Q: What does r2SCAN+rVV10 give for the etch step (*N)SiF3 + HF(g) + H2O(g) → *NH + H2O(g) + SiF4(g) (HF breaking the last Si-N back bond, with H2O as the proton's relay; once the site has reacted with 2 HF) on non-crystalline Si3N4 with surface concentrations [NH2] = 4.3 nm⁻² and [NH] = 4.3 nm⁻² (Si site with initial Si-F bond lengths of 1.58, 1.58 and 1.58 Å and Si-N of 1.67 Å, cleavage of the 1.67 Å bond, 1.16 nm² surface cell) (remark: not checked against measurements; a proton is already shared or passed in the adsorbed state; one patch of a glass that a learned potential made; one site of one small amorphous model; the surface is metastable, as it has a lower form)?
A: The pre-reaction coadsorption energy of the two molecules (negative values indicate binding) is -1.45 eV.

Task: estimate the HSE06-D3(BJ)//r2SCAN+rVV10 with a ωB97M-V cluster correction result for the etch step (*O)3SiF + HF(g) + HF(g) → (*O)2SiF2 + *OH + HF(g) (HF breaking the Si-O back bond, with a second HF as the proton's relay) on α-cristobalite SiO2(101) with 4.9 NH2 per nm² (1.63 nm² cell) (remark: not checked against measurements; the surface is metastable, as it has a lower form).
Answer: pre-reaction coadsorption energy of the two molecules (negative values indicate binding) -1.12 eV, energy of reaction for infinitely separated reactants and products 0.27 eV and relative energy of the adsorbed product state (separated reactants = 0) -0.27 eV

Q: What does rev-vdW-DF2//r2SCAN+rVV10 give for the etch step (*Ge)2(*GeH)Si(OH) + HF(g) + HF(g) → (*Ge)2(*GeH)SiF + HF(g) + H2O(g) (HF replacing OH, with a second HF as the proton's relay) on dimer-reconstructed (100) face of Si0.5Ge0.5 with OH bound to each dimer's silicon atom and H to its germanium partner, alternating sides along the row (Si site, starting coordination 1 O (1.66 Å) + 3 Ge (2.39, 2.39, 2.46 Å), rupture of the 1.66 Å bond, lateral cell area 1.22 nm²) (remark: not checked against measurements; one random arrangement of the alloy)?
A: The pre-reaction coadsorption energy of the two molecules (negative values indicate binding) is -1.35 eV.

Task: estimate the RPBE//r2SCAN+rVV10 result for the etch step (*Ge)(*GeH)2GeF + HF(g) + NH3(g) → (*GeH)2GeF2 + *GeH + NH3(g) (HF breaking the Ge-Ge back bond, with NH3 as the proton's relay) on Ge(110), with one H on each top Ge atom (1.36 nm² cell) (remark: not checked against measurements).
Answer: pre-reaction coadsorption energy of the two molecules (negative values indicate binding) -0.60 eV, energy of reaction for infinitely separated reactants and products 0.17 eV, relative energy of the adsorbed product state (separated reactants = 0) 0.14 eV and E_des of the gaseous product 0.03 eV